compound  symmetry  theory  result
Na2ZnB6O11  C2/c  r2SCAN meta-GGA  rms displacement of B along the a axis at 298 K 0.103 Å; √⟨u_b²⟩ of B at 298 K 0.097 Å; 298 K rms displacement ⟨u_c²⟩^(1/2) of boron atoms 0.085 Å; rms displacement of O along the a axis at 298 K 0.131 Å; √⟨u_b²⟩ of O at 298 K 0.114 Å; 298 K rms displacement ⟨u_c²⟩^(1/2) of oxygen atoms 0.091 Å
C14 Laves phase MgZn₂  -  r2SCAN meta-GGA  298 K rms displacement ⟨u_c²⟩^(1/2) of magnesium atoms 0.105 Å; rms displacement of Mg perpendicular to c at 298 K 0.103 Å; 298 K rms displacement ⟨u_c²⟩^(1/2) of zinc atoms 0.099 Å; rms displacement of Zn perpendicular to c at 298 K 0.098 Å
orthorhombic Li₄GeO₄  Cmcm, #63  r2SCAN meta-GGA  rms displacement of O along the a axis at 298 K 0.083 Å; √⟨u_b²⟩ of O at 298 K 0.084 Å; 298 K rms displacement ⟨u_c²⟩^(1/2) of oxygen atoms 0.079 Å
BaSm2ZnO5  Pnma  r2SCAN meta-GGA  rms displacement of Ba along the a axis at 298 K 0.093 Å; √⟨u_b²⟩ of Ba at 298 K 0.092 Å; 298 K rms displacement ⟨u_c²⟩^(1/2) of barium atoms 0.100 Å; rms displacement of Sm along the a axis at 298 K 0.062 Å; √⟨u_b²⟩ of Sm at 298 K 0.065 Å; 298 K rms displacement ⟨u_c²⟩^(1/2) of samarium atoms 0.064 Å
orthorhombic Ca₂MgPt₂  Immm, #71  r2SCAN meta-GGA  rms displacement of Pt along the a axis at 298 K 0.085 Å; √⟨u_b²⟩ of Pt at 298 K 0.095 Å; 298 K rms displacement ⟨u_c²⟩^(1/2) of platinum atoms 0.098 Å
tetragonal Ag₃Hg₂In₃Te₈  P4̄, #81  r2SCAN+rVV10  298 K rms displacement ⟨u_c²⟩^(1/2) of silver atoms 0.184 Å; rms displacement of Ag perpendicular to c at 298 K 0.190 Å; 298 K rms displacement ⟨u_c²⟩^(1/2) of mercury atoms 0.208 Å; rms displacement of Hg perpendicular to c at 298 K 0.196 Å; 298 K rms displacement ⟨u_c²⟩^(1/2) of indium atoms 0.135 Å; rms displacement of In perpendicular to c at 298 K 0.140 Å
monoclinic ordered Hf₀.₅Ti₀.₅S₂  P2/m, #10  r2SCAN+rVV10  rms displacement of S along the a axis at 298 K 0.087 Å; √⟨u_b²⟩ of S at 298 K 0.081 Å; 298 K rms displacement ⟨u_c²⟩^(1/2) of sulfur atoms 0.091 Å
orthorhombic WRu₃  Pmmn, #59  r2SCAN meta-GGA  rms displacement of W along the a axis at 298 K 0.058 Å; √⟨u_b²⟩ of W at 298 K 0.053 Å; 298 K rms displacement ⟨u_c²⟩^(1/2) of tungsten atoms 0.054 Å; rms displacement of Ru along the a axis at 298 K 0.055 Å; √⟨u_b²⟩ of Ru at 298 K 0.052 Å; 298 K rms displacement ⟨u_c²⟩^(1/2) of ruthenium atoms 0.052 Å
SrAlSi  P-6m2  r2SCAN meta-GGA  298 K rms displacement ⟨u_c²⟩^(1/2) of strontium atoms 0.091 Å; rms displacement of Sr perpendicular to c at 298 K 0.094 Å; 298 K rms displacement ⟨u_c²⟩^(1/2) of aluminum atoms 0.163 Å; rms displacement of Al perpendicular to c at 298 K 0.080 Å; 298 K rms displacement ⟨u_c²⟩^(1/2) of silicon atoms 0.132 Å; rms displacement of Si perpendicular to c at 298 K 0.079 Å
Y3BiS6  R-3  r2SCAN+rVV10  298 K rms displacement ⟨u_c²⟩^(1/2) of yttrium atoms 0.097 Å; rms displacement of Y perpendicular to c at 298 K 0.097 Å; 298 K rms displacement ⟨u_c²⟩^(1/2) of bismuth atoms 0.104 Å; rms displacement of Bi perpendicular to c at 298 K 0.100 Å; 298 K rms displacement ⟨u_c²⟩^(1/2) of sulfur atoms 0.116 Å; rms displacement of S perpendicular to c at 298 K 0.101 Å
K3EuV2O8  P21/m  r2SCAN meta-GGA  rms displacement of V along the a axis at 298 K 0.086 Å; √⟨u_b²⟩ of V at 298 K 0.089 Å; 298 K rms displacement ⟨u_c²⟩^(1/2) of vanadium atoms 0.080 Å; rms displacement of O along the a axis at 298 K 0.139 Å; √⟨u_b²⟩ of O at 298 K 0.149 Å; 298 K rms displacement ⟨u_c²⟩^(1/2) of oxygen atoms 0.127 Å
monoclinic Tb₂OS₂  P2₁/c, #14  r2SCAN meta-GGA  rms displacement of Tb along the a axis at 298 K 0.076 Å; √⟨u_b²⟩ of Tb at 298 K 0.074 Å; 298 K rms displacement ⟨u_c²⟩^(1/2) of terbium atoms 0.075 Å; rms displacement of O along the a axis at 298 K 0.078 Å; √⟨u_b²⟩ of O at 298 K 0.077 Å; 298 K rms displacement ⟨u_c²⟩^(1/2) of oxygen atoms 0.079 Å
clinopyroxene MgGeO₃  -  r2SCAN meta-GGA  rms displacement of Mg along the a axis at 298 K 0.078 Å; √⟨u_b²⟩ of Mg at 298 K 0.073 Å; 298 K rms displacement ⟨u_c²⟩^(1/2) of magnesium atoms 0.069 Å; rms displacement of Ge along the a axis at 298 K 0.060 Å; √⟨u_b²⟩ of Ge at 298 K 0.064 Å; 298 K rms displacement ⟨u_c²⟩^(1/2) of germanium atoms 0.060 Å
Mg2InCr3S8  R-3m  r2SCAN meta-GGA  298 K rms displacement ⟨u_c²⟩^(1/2) of sulfur atoms 0.086 Å; rms displacement of S perpendicular to c at 298 K 0.085 Å
monoclinic C₆H₆Li₂O₆  C2/m, #12  r2SCAN+rVV10  rms displacement of Li along the a axis at 298 K 0.119 Å; √⟨u_b²⟩ of Li at 298 K 0.161 Å; 298 K rms displacement ⟨u_c²⟩^(1/2) of lithium atoms 0.114 Å; rms displacement of H along the a axis at 298 K 0.172 Å; √⟨u_b²⟩ of H at 298 K 0.208 Å; 298 K rms displacement ⟨u_c²⟩^(1/2) of hydrogen atoms 0.198 Å
orthorhombic MgMnO₃  Pnma, #62  r2SCAN+U  rms displacement of O along the a axis at 298 K 0.069 Å; √⟨u_b²⟩ of O at 298 K 0.074 Å; 298 K rms displacement ⟨u_c²⟩^(1/2) of oxygen atoms 0.068 Å
triclinic Pb₃AlF₉·H₂O  P1̄, #2  r2SCAN meta-GGA  rms displacement of F along the a axis at 298 K 0.144 Å; √⟨u_b²⟩ of F at 298 K 0.153 Å; 298 K rms displacement ⟨u_c²⟩^(1/2) of fluorine atoms 0.143 Å
rhombohedral Cu₃NbSeS₃  R3m, #160  r2SCAN meta-GGA  298 K rms displacement ⟨u_c²⟩^(1/2) of copper atoms 0.118 Å; rms displacement of Cu perpendicular to c at 298 K 0.121 Å; 298 K rms displacement ⟨u_c²⟩^(1/2) of niobium atoms 0.077 Å; rms displacement of Nb perpendicular to c at 298 K 0.078 Å; 298 K rms displacement ⟨u_c²⟩^(1/2) of selenium atoms 0.085 Å; rms displacement of Se perpendicular to c at 298 K 0.106 Å
La3NiInS7  P63  r2SCAN meta-GGA  298 K rms displacement ⟨u_c²⟩^(1/2) of sulfur atoms 0.101 Å; rms displacement of S perpendicular to c at 298 K 0.101 Å
Cs3NaPb4  Cmcm  r2SCAN meta-GGA  rms displacement of Pb along the a axis at 298 K 0.195 Å; √⟨u_b²⟩ of Pb at 298 K 0.186 Å; 298 K rms displacement ⟨u_c²⟩^(1/2) of lead atoms 0.177 Å
monoclinic ZnPdGaO₄  C2/m, #12  r2SCAN meta-GGA  rms displacement of Ga along the a axis at 298 K 0.063 Å; √⟨u_b²⟩ of Ga at 298 K 0.075 Å; 298 K rms displacement ⟨u_c²⟩^(1/2) of gallium atoms 0.069 Å; rms displacement of O along the a axis at 298 K 0.072 Å; √⟨u_b²⟩ of O at 298 K 0.082 Å; 298 K rms displacement ⟨u_c²⟩^(1/2) of oxygen atoms 0.080 Å
Ca2Bi2O2S3  C2/m  r2SCAN meta-GGA  rms displacement of O along the a axis at 298 K 0.105 Å; √⟨u_b²⟩ of O at 298 K 0.095 Å; 298 K rms displacement ⟨u_c²⟩^(1/2) of oxygen atoms 0.096 Å; rms displacement of S along the a axis at 298 K 0.115 Å; √⟨u_b²⟩ of S at 298 K 0.092 Å; 298 K rms displacement ⟨u_c²⟩^(1/2) of sulfur atoms 0.166 Å
tetragonal LaYV₂O₈  I4̄m2, #119  r2SCAN meta-GGA  298 K rms displacement ⟨u_c²⟩^(1/2) of lanthanum atoms 0.062 Å; rms displacement of La perpendicular to c at 298 K 0.077 Å; 298 K rms displacement ⟨u_c²⟩^(1/2) of yttrium atoms 0.069 Å; rms displacement of Y perpendicular to c at 298 K 0.079 Å; 298 K rms displacement ⟨u_c²⟩^(1/2) of vanadium atoms 0.061 Å; rms displacement of V perpendicular to c at 298 K 0.077 Å
cerussite (PbCO₃)  -  r2SCAN meta-GGA  rms displacement of Pb along the a axis at 298 K 0.115 Å; √⟨u_b²⟩ of Pb at 298 K 0.122 Å; 298 K rms displacement ⟨u_c²⟩^(1/2) of lead atoms 0.110 Å; rms displacement of C along the a axis at 298 K 0.101 Å; √⟨u_b²⟩ of C at 298 K 0.103 Å; 298 K rms displacement ⟨u_c²⟩^(1/2) of carbon atoms 0.111 Å